Simulation summary

Q: What does mBEEF give for Cl substituting for O in BaMnCO3F2 [P63/m] (1 in 18) (remark: doubtful: it includes the strain energy of another functional's geometry)?
A: The substitution energy is 4.76 eV.

Task: estimate the PET-OMat-S (machine-learned potential) result for W-site Ta (next to 4 Ti and 10 W) in Ti2W7 [P-3m1] (1 in every 28 substituted).
Answer: substitution energy 0.15 eV

Task: estimate the PET-MAD-S 1.6 (machine-learned potential) result for As-site Te (next to 4 In) in ordered In0.875Ga0.125As [I-4m2] (1 in every 16 substituted).
Answer: substitution energy -0.21 eV

Task: estimate the r²SCAN result for Ga-site Al in VFe6Ga [P4/mmm] (1 in every 4 substituted) (remark: doubtful).
Answer: substitution energy -0.27 eV

Q: What does SevenNet-l3i5 (machine-learned potential) give for Se-site S in YSeO3F [P2_1/c] (1 in every 4 substituted)?
A: The substitution energy is -0.87 eV.

Task: estimate the r²SCAN result for Cd substituting for V in tetragonal scheelite BiVO4 [I41/a] (1 in 4).
Answer: substitution energy 9.06 eV

Task: estimate the LDA result for As-site Te in ordered InP0.25As0.25Sb0.5 [P3m1] (1 in every 4 substituted) (remark: doubtful: it includes the strain energy of another functional's geometry).
Answer: substitution energy 0.23 eV

Q: What does GGA-PBEsol give for Hf substituting for Sn in AgCuZnSnSe4 [I-4] (1 in 4)?
A: The substitution energy is -1.81 eV.

Q: What does rVV10 give for As substituting for S (site 4 of 4) in VSn3S4Te4 [P3m1] (1 in 12) (remark: doubtful: the cells may differ in a second way, such as a distortion that only some of them made, so their differences needn't come from the stated change)?
A: The substitution energy is 1.41 eV.

Task: estimate the r²SCAN result for Sc-site Mg (next to 6 Cl) in Sc7BCl12 [R-3] (1 in every 14 substituted).
Answer: substitution energy 0.15 eV

Q: What does r²SCAN give for Ca-site Ti (4-fold site) in Ca5Pd2 [P-1] (1 in every 20 substituted)?
A: The substitution energy is 1.34 eV.

Q: What does r2SCAN+D3(BJ) give for Al-site Sb in Rh2O3(II)-type alumina (1 in every 16 substituted)?
A: The substitution energy is 7.90 eV.

Q: What does r²SCAN give for C-site B (next to 4 Hf and 2 Zr) in HfZr2C3 [I4/mmm] (1 in every 15 substituted)?
A: The substitution energy is 1.36 eV.

Task: estimate the GGA-PBEsol result for Si-site Ni in cubic perovskite strontium metasilicate (1 in every 8 substituted).
Answer: substitution energy 6.99 eV

Task: estimate the MACE-MPA-0 (machine-learned potential) result for Si substituting for Sb in BaInSb [Pnma] (1 in 8).
Answer: substitution energy 1.55 eV

Q: What does GGA-PBEsol give for Ga-site Hg in ordered In0.75Ga0.25P0.75As0.25 [Amm2] (1 in every 4 substituted)?
A: The substitution energy is 1.41 eV.

Q: What does TPSS give for Au-site As in A15 Ta3Au (1 in every 8 substituted) (remark: doubtful: it includes the strain energy of another functional's geometry)?
A: The substitution energy is -0.63 eV.

Q: What does r²SCAN give for La substituting for K in K2HfTaO6 [Fm-3m] (1 in 8)?
A: The substitution energy is -8.73 eV.

Q: What does r²SCAN give for Co substituting for Ir in CrIrGa2 [Fm-3m] (1 in 8)?
A: The substitution energy is 0.98 eV.

Task: estimate the PET-OMat-S (machine-learned potential) result for Bi substituting for Si (next to 2 C) in SnSi4C2Ge3 [Cm] (1 in 12).
Answer: substitution energy 1.10 eV

Q: What does GGA-PBEsol give for Ga-site Zn in RuPdGaAl [F-43m] (1 in every 8 substituted)?
A: The substitution energy is 0.05 eV.

Task: estimate the HSE result for Br-site Te (site 2 of 2) in KTl2Br3 [C2/m] (1 in every 15 substituted).
Answer: substitution energy 2.50 eV

Q: What does optB88-vdW give for Au substituting for Zn in La2CoZnBi [P4/mmm] (1 in 6) (remark: doubtful: it includes the strain energy of another functional's geometry)?
A: The substitution energy is 0.27 eV.

Task: estimate the GGA-PBEsol result for Se-site P (site 5 of 5) in Hg6SSe5 [P1] (1 in every 10 substituted).
Answer: substitution energy 1.13 eV

Q: What does r²SCAN give for Ag-site Pd (next to 5 Ag, 4 Sc and 1 Ti) in ScTiAg4 [P4/mmm] (1 in every 16 substituted)?
A: The substitution energy is -1.14 eV.

Q: What does SevenNet-0 (machine-learned potential) give for Hf-site Nb (site 4 of 4) in ordered Hf0.875Ti0.125C [C2/m] (1 in every 14 substituted)?
A: The substitution energy is 0.58 eV.

Q: What does SevenNet-0 (machine-learned potential) give for As substituting for Te in Cu2ZnSiS2Te2 [Fmm2] (1 in 8)?
A: The substitution energy is 0.23 eV.

Task: estimate the GGA-PBEsol result for Au-site Cd in TiAu4 [C2/m] (1 in every 24 substituted).
Answer: substitution energy 0.48 eV

Q: What does MACE-MPA-0 (machine-learned potential) give for Ga-site Be in wurtzite gallium nitride [P6_3mc] (1 in every 18 substituted)?
A: The substitution energy is -0.33 eV.

Task: estimate the GGA-PBEsol result for Zr-site Nb in ZrRh3Zn2 [P-3m1] (1 in every 6 substituted).
Answer: substitution energy 0.80 eV

Task: estimate the HSE result for Y-site Zr in YPdGe2 [P2_1/m] (1 in every 8 substituted).
Answer: substitution energy 1.21 eV

Q: What does rev-vdW-DF2 give for Sn-site Bi (site 1 of 2) in ZrSnS4 [P1] (1 in every 4 substituted) (remark: doubtful: it includes the strain energy of another functional's geometry)?
A: The substitution energy is 0.86 eV.